CoAs2O4 in P42/m, no. 84 by r2SCAN+U shifted to the HSE06 gap -> n_∞ 1.99, electronic dielectric constant 3.95, refractive index at a wavelength of 589 nm 2.04, optical birefringence (λ → ∞) 0.096, birefringence (λ = 589 nm) 0.106, Abbe no. 24